Calculated properties

crystal  system  method  remark  reflected He kinetic energy [eV]  energy ratio E1/E0 of the scattered He projectile [%]  He reflection angle (from the surface normal) [deg]  angle between the incoming and outgoing velocity vectors of the reflected helium [deg]
bare W(100)  one impact of a neutral 25 eV He atom, incident along the normal, on a line that passes 0.19 Å from W 1.5 Å below the top and 0.21 Å from W 4.7 Å below the top, slab at 0 K  r2SCAN molecular dynamics  not checked against measurements; one trajectory, not a mean  23.20  92.8  29  151